Compound	Space group	System	Functional	Remark	Result
CH₃OH(ads) → CH₂OH(ads) + H(ads) on Mo(110) at an O precoverage of 10.7 nm⁻²	-	surface cell area 1.12 nm²	optB88-vdW//rev-vdW-DF2	the same calculation in rev-vdW-DF2 missed its lab check on clean surfaces' barriers; the layer has a lower arrangement that the search missed	activation barrier from the adsorbed reactant 1.27 eV; energy of the transition state less that on the clean surface, both relative to the gas 0.27 eV
NH2 adsorbed on Ge(110), with one H on each top Ge atom	-	coverage 0.74 per nm², reacted: NH3 (with H from the surface, unbound)	ωB97M-V//r2SCAN+rVV10	not checked against measurements; other products may be lower	reactive adsorption energy from the gas (negative if exothermic) -1.81 eV
diamond cubic Si	Fd-3m	Pt on Si's site next to S on Si's site, charge -2, atom: S with 2 Si at 2.10 to 2.11 Å, part of the defect	r2SCAN ΔSCF	such values missed their lab check, which had only other elements; one k-point can split like atoms by about 0.3 eV; less sure, as charge may have moved towards the hole	core-level S 2p binding-energy shift (relative to S on Si's site at charge 0) -1.83 eV; final-state (screening) part of the S 2p shift (relative to S on Si's site at charge 0) 0.41 eV
GaAs	F-43m	in shear on (111) along [1-10], other stresses relaxed	r²SCAN	not checked against measurements	engineering shear strain at the peak stress 31.5 %
Al₄Sb₃As	P4̄3m, #215	Cr in an interstitial position, chemically ordered alloy	r2SCAN+rVV10 with HSE06 band edges	a lower state may be missing; spin-orbit coupling matters here, and is left out; less sure for a partly filled d or f shell; a charge may not be stable	transition level above valence band (+2/+1) 0.24 eV; transition level below conduction band (+2/+1) 1.19 eV
amorphous In-Ga-Zn oxide (In:Ga:Zn = 1:1:4)	-	metal with a share of the trapped electrons at an O vacancy (charge 0)	HSE06 ΔSCF on r2SCAN geometries	not checked against measurements; a learned potential made the glass; some sites include a lasting rearrangement of the glass	core-level Ga 2p binding-energy shift (relative to its element's mean in the defect-free film, mean over 12 sites where that is Ga) -0.33 eV; core-level Ga 2p binding-energy shift (relative to its element's mean in the defect-free film, lowest of 12 sites where that is Ga) -0.66 eV; core-level Ga 2p binding-energy shift (relative to its element's mean in the defect-free film, highest of 12 sites where that is Ga) 0.00 eV; scatter (1σ) of the core-level Ga 2p binding-energy shift (over 12 sites where that is Ga) 0.17 eV
amorphous oxide with a metal composition of In:Ga:Zn = 4:1:1	-	102 O atoms, quenched sample no. 5, free of defects	r²SCAN	not checked against measurements; a learned potential made the glass	mean initial-state O 1s binding-energy shift (of the 15 bonded to 2 In and 1 Ga, relative to the mean of all) -0.04 eV; mean initial-state O 1s binding-energy shift (of the 11 bonded to 2 In, 1 Ga and 1 Zn, relative to the mean of all) 0.12 eV; mean initial-state O 1s binding-energy shift (of the 4 bonded to 2 In and 1 Zn, relative to the mean of all) -0.34 eV; mean initial-state O 1s binding-energy shift (of the 11 bonded to 3 In, relative to the mean of all) -0.30 eV; mean initial-state O 1s binding-energy shift (of the 8 bonded to 3 In and 1 Ga, relative to the mean of all) 0.17 eV; mean initial-state O 1s binding-energy shift (of the 18 bonded to 3 In and 1 Zn, relative to the mean of all) 0.04 eV
monoclinic HfO2	P21/c	N on O's site next to Ta on Hf's site, on the O site with 4 Hf neighbours at a mean 2.20 Å, net spin 1 μB at charge +1 and 0 μB at charge 0, in a metastable form at charge +1	DD-r2SCAN	one charge is never the lowest (negative U); such values missed their lab check	relaxation energy (charge +1, from the geometry of charge 0) 1.22 eV; Huang Rhys factor (charge +1, from the geometry of charge 0) 38; effective phonon energy (charge +1, along the +1/0 configuration coordinate) 27 meV; relaxation energy (charge 0, from the geometry of charge +1) 1.36 eV; Huang Rhys factor (charge 0, from the geometry of charge +1) 38; effective phonon energy (charge 0, along the +1/0 configuration coordinate) 31 meV